Simulation summary

Within rev-vdW-DF2, H adsorbed on Mo(100) (weakest-bound H at 15.1 atoms/nm² (12/cell), most stable site, others still adsorbed) is found to have a H local vibrational mode (LVM) frequency, lowest of three, host frozen of 562 cm^-1, an intermediate frequency among the three frozen-host vibrational modes of the hydrogen atom of 1008 cm^-1 and a wavenumber ν̃ of the highest of three localised hydrogen vibrations in a static lattice of 1370 cm^-1.